Computed values

Task: estimate the PET-OMAD-S (machine-learned potential) result for Ga3P2As in P-4m2 (uniaxial strain ∥ [100]: +1.5%).
Answer: strain energy 1.639 meV per atom and uniaxial normal stress (compression negative) 1.635 GPa